C15H14N2O4 in C2/c, No. 15 by r2SCAN+rVV10 => energy above hull 224 meV/atom, cohesive energy 5.07 eV/atom, density 1.50 g/cm³
Mg-Pd-Ag compound MgPdAg in Cm, No. 8 by r²SCAN => absorption of a small sphere in water (400 to 700 nm) 28 μm²/μm³, absorption of a small sphere in water (700 to 1350 nm) 3.6 μm²/μm³
Ti-V-Ru compound Ti3VRu2 in P4/mmm, No. 123 by r²SCAN => field gradient Vzz (V) 3.58 ×10²¹ V/m², field gradient's asymmetry (V) 0.00, quadrupole coupling size (V) 4.50 MHz, highest NQR line (V) 0.965 MHz, field gradient Vzz (Ru) -2.29 ×10²¹ V/m², field gradient's asymmetry (Ru) 0.00
Sr-Pd-Pt-Bi compound SrPdPtBi2 in P21/m, No. 11 by r2SCAN+rVV10 => colour CIELAB (L*) 72, colour CIELAB (a*) 7, colour CIELAB (b*) 10, colour CIELAB (C*) 13
Y3Rh2B2N3 in I4/mmm, No. 139 by r²SCAN => volume 13.1 Å³/atom
La6SiTe5 in C2/m, No. 12 by r2SCAN+rVV10 => formation energy -1.73 eV/atom
CmMnSbO in P4/nmm, No. 129 by r²SCAN => energy above hull 0.0 meV/atom, cohesive energy 4.95 eV/atom, density 8.98 g/cm³, net moment 0.00 μB per formula unit, formation energy with spin-orbit coupling -1.830 eV/atom
MoFeCo6 in P4/mmm by r²SCAN => absorption of a small sphere in water (400 to 700 nm) 8.8 μm²/μm³, absorption of a small sphere in water (700 to 1350 nm) 2.4 μm²/μm³
Ac2Zn6Si3 (actinium zinc silicide) in P-62m, No. 189 by r²SCAN => formation energy -0.41 eV/atom
LaZn2GaGe in Imm2 by r²SCAN => shear modulus 41.3 GPa, Young's modulus 105 GPa, Poisson ratio 0.28, density 6.98 g/cm³, hydrostatic bulk modulus 78.3 GPa, universal anisotropy index 0.13
Cs3CaCd2Br9 (cesium calcium cadmium bromide) in P-3m1, No. 164 by r2SCAN+rVV10 => distance to the next valence band 0.00 eV
Ti4O7 in P1 by r2SCAN+U => bulk over shear modulus 2.25, longitudinal sound speed 8.36 km/s, transverse sound speed 4.42 km/s, mean sound speed 4.94 km/s, Debye temperature 666 K, minimum lattice thermal conductivity 2.0 W/(m K)